Computed values

Hf2Si [I4/mcm]
functional: DFT-r2SCAN
density: 11.50 g cm⁻³
energy relative to competing phases: -75 meV atom⁻¹
cohesive energy (E_coh): 6.59 eV/atom
density of states at the Fermi level: 0.38 per eV per atom
measured: density = 11.7 g/cm³ (C16, X-ray density)

A15 Mo₃Ir
functional: DFT-r2SCAN
density: 13.00 g cm⁻³
energy relative to competing phases: 72 meV atom⁻¹
cohesive energy (E_coh): 6.08 eV/atom
density of states at the Fermi level: 1.09 per eV per atom

Mg₂Ir [I4/mmm, tetragonal]
functional: DFT-r2SCAN
density: 8.07 g cm⁻³
energy relative to competing phases: 16 meV atom⁻¹
cohesive energy (E_coh): 3.87 eV/atom
density of states at the Fermi level: 0.29 per eV per atom

DyIr₂Si₂ [P4/nmm, tetragonal]
functional: DFT-r2SCAN
density: 12.13 g cm⁻³
energy relative to competing phases: 29 meV atom⁻¹
density of states at the Fermi level: 0.43 per eV per atom

CeHf₇O₁₆ [Fm-3m, cubic]
functional: r2SCAN0
density: 10.41 g cm⁻³
energy relative to competing phases: 84 meV atom⁻¹

CaZnGa₂Ge [I-4m2, tetragonal]
functional: r2SCAN+rVV10
density: 5.43 g cm⁻³
cohesive energy (E_coh): 3.15 eV/atom
density of states at the Fermi level: 0.219 per eV per atom

Bi3SbTe6 [R3m]
functional: r2SCAN+D4
density: 7.21 g cm⁻³
energy relative to competing phases: 1 meV atom⁻¹

Ta₅Ga₃ [I4/mcm, tetragonal]
functional: DFT-r2SCAN
density: 13.90 g cm⁻³
energy relative to competing phases: 18 meV atom⁻¹
cohesive energy (E_coh): 6.36 eV/atom
density of states at the Fermi level: 0.52 per eV per atom

Rh7MoSe36Cl24 [P1]
functional: r2SCAN+rVV10
density: 4.23 g cm⁻³
energy relative to competing phases: 14 meV atom⁻¹
cohesive energy (E_coh): 3.06 eV/atom

NpCoPt [Imma, orthorhombic]
functional: DFT-r2SCAN
density: 15.61 g cm⁻³
energy relative to competing phases: 178 meV atom⁻¹
cohesive energy (E_coh): 5.46 eV/atom
density of states at the Fermi level: 0.96 per eV per atom

La₄Bi₂O [P4/nmm, tetragonal]
functional: r2SCAN+rVV10
density: 7.90 g cm⁻³
energy relative to competing phases: 53 meV atom⁻¹
cohesive energy (E_coh): 5.19 eV/atom
density of states at the Fermi level: 0.80 per eV per atom

Ba2DyCu2CoO7 [Ima2]
functional: DFT-r2SCAN
density: 6.77 g cm⁻³
energy relative to competing phases: 12 meV atom⁻¹
density of states at the Fermi level: 0.23 per eV per atom